[r2SCAN+rVV10] H-covered Si(001)-2×1, band of the Sn-H stretch of SnH bonded to three Si (one mode per cell) at the reacting site before the step H* + H* → H2(g) (at neighbouring atoms of two dimers in one row (Si-H and Sn-H)), 2.4 nm² cell: bond length averaged over the stretching bonds = 1.716 angstrom, axial component of the bond's Cartesian interatomic force constant = 12.3 eV/Å²
[DFT-PBEsol] β-Si3N4(0001) with NH2 and NH coverages of 6.0 and 6.0 nm⁻², band of the antisymmetric N-H stretch of weakly hydrogen-bonded NH2 bonded to Si (3 modes per cell) at the reacting site before the step N-H* + Ru(EtCp)(dmpd) → N-Ru(EtCp)* + Hdmpd (dmpd = 2,4-dimethylpentadienyl), 1.5 nm² cell: bond length averaged over the stretching bonds = 1.023 angstrom
[r2SCAN+rVV10] (101)-oriented alpha-cristobalite SiO2 with 4.9 Q3 Si-OH surface sites per nm², band of the symmetric C-H stretch of CH3 bonded to N (5 modes per cell) at the reacting site after the step Zr-O-H* + Hf(NMe2)4 → Zr-O-Hf(NMe2)3* + HNMe2 (earlier: ZrCl4 binds at O-H and loses Cl as HCl, then H2O replaces the grafted group's Cl with OH, releasing HCl (three times)), 1.6 nm² cell (remark: the product may have lower forms): bond length averaged over the stretching bonds = 1.101 angstrom, axial component of the bond's Cartesian interatomic force constant = 27.3 eV/Å²
[DFT-PBEsol] adsorbate-free Ir(111), band of the C-H stretch of CH bonded to two C and Ir (the lower in wavenumber of 2 such; one mode per cell) at the reacting site after the step RuCp2 → Ru(C5H5)* + C5H5*, 1.0 nm² cell (remark: the product may have lower forms): bond length averaged over the stretching bonds = 1.099 angstrom
[rev-vdW-DF2] bare buckled-dimer Ge(100)-p(2×2) surface, band of the N-C stretch of CH2 bonded to C and N (2 modes per cell) at the reacting site after the step Hf(NEtMe)4 → Hf(NEtMe)3* + NEtMe*, 1.3 nm² cell (remark: the product may have lower forms): bond length averaged over the stretching bonds = 1.493 angstrom
[r2SCAN+rVV10] amorphous InGaZnO4 surface with 6.9 OH groups per nm², band of the O-H stretch of hydrogen-bonded OH bonded to two Zn (one mode per cell) at the reacting site before the step O-H* + O-AlMe2* → (O)2AlMe* + CH4 (earlier: AlMe3 monomer binds at O-H and loses Me as CH4), 1.2 nm² cell (remark: one small patch, and a learned potential made the glass): bond length averaged over the stretching bonds = 0.974 angstrom, hydrogen-to-oxygen distance in the hydrogen bond = 2.04 angstrom
[DFT-PBEsol] Ru(0001)-(2×2)-O (hcp hollow, 1/4 ML), band of the C-H stretch of CH3 bonded to N (the highest in wavenumber of 3 such; 3 modes per cell) at the reacting site after the step Ti(NMe2)4 → Ti(NMe2)3* + NMe2*, 1.0 nm² cell (remark: the product may have lower forms): bond length averaged over the stretching bonds = 1.109 angstrom
[rev-vdW-DF2] hydroxylated monoclinic HfO2(-111), with 2.3 terminal OH and 2.3 bridging OH per nm², band of the Mo-O stretch of O bonded to Mo (the lower in wavenumber of 2 such; one mode per cell) at the reacting site after the step O-H* + MoOCl4 → O-MoOCl3* + HCl, 1.3 nm² cell (remark: other bonds also changed, which the equation doesn't show; the product may have lower forms): bond length averaged over the stretching bonds = 1.724 angstrom
[rev-vdW-DF2] hydroxylated hexagonal La2O3(0001), with 10.0 OH per nm², band of the antisymmetric Si-C stretch of CH3 bonded to Si (mixed with the rock of CH3 bonded to Si; 2 modes per cell) at the reacting site after the step O-H* + SiMe3(NMe2) → O-SiMe3* + HNMe2, 1.2 nm² cell (remark: one of several forms of this termination; the product may have lower forms): bond length averaged over the stretching bonds = 1.890 angstrom
[DFT-PBEsol] clean (0001) face of α-phase Al2O3, band of the symmetric Si-C stretch of CH3 bonded to Si (one mode per cell) at the reacting site after the step SiMe2(NMe2)2 → SiMe2(NMe2)* + NMe2*, 1.4 nm² cell (remark: other bonds also changed, which the equation doesn't show; the product may have lower forms): bond length averaged over the stretching bonds = 1.845 angstrom
[r2SCAN+rVV10] adsorbate-free Rh(111), band of the Ti-Cl stretch of Cl bonded to Ti (one mode per cell) at the reacting site before the step TiCl3* → TiCl2* + Cl* (earlier: TiCl4 dissociates at its bond to Cl), 1.0 nm² cell: bond length averaged over the stretching bonds = 2.213 angstrom, axial component of the bond's Cartesian interatomic force constant = 12.5 eV/Å²
[r2SCAN+rVV10] (10-10) face of AlN whose topmost Al atoms each carry one OH and whose topmost N atoms each carry one H, band of the symmetric Mo-O stretch of O bonded to Mo (one mode per cell) at the reacting site after the step O-H* + MoO2Cl2 → O-MoO2Cl* + HCl, 0.9 nm² cell (remark: the product may have lower forms): bond length averaged over the stretching bonds = 1.690 angstrom, axial component of the bond's Cartesian interatomic force constant = 47.8 eV/Å²
[r2SCAN+rVV10] O-terminated TiN(111) (a full O layer at the next N sites) with H on 1/3 of the O atoms, band of the Si-O stretch of O bonded to Si and three Ti (mixed with the symmetric Ti-O stretch of O bonded to Si and three Ti; one mode per cell) at the reacting site after the step O-H* + SiMe3(NMe2) → O-SiMe3* + HNMe2, 0.9 nm² cell (remark: an idealized termination; the product may have lower forms): bond length averaged over the stretching bonds = 1.719 angstrom, axial component of the bond's Cartesian interatomic force constant = 13.4 eV/Å², contribution of the assigned motion to the band = 65 %